Calculated properties

transition-state theory on ωB97M-V//r2SCAN+rVV10 predicts that Mo(CO)6 adsorbed on a full inhibitor layer of acetic acid (bound by AcOH + OH* → C2H3O2* + H2O; 3.4 per nm²), less one molecule per cell, on amorphous SiO2 with 4.1 OH per nm² (1.45 nm² cell) (remark: not checked against measurements; one patch of a glass that a learned potential made; the slab has a lower form; with estimated vibrations) has an activation energy of non-dissociative desorption at 250 °C (Arrhenius) of 0.57 eV, a log10[k_des,mol (s⁻¹)] at 150 °C of 9.6, a log10[k_des,mol (s⁻¹)] at 250 °C of 10.9 and a log10[k_des,mol (s⁻¹)] at 350 °C of 11.8.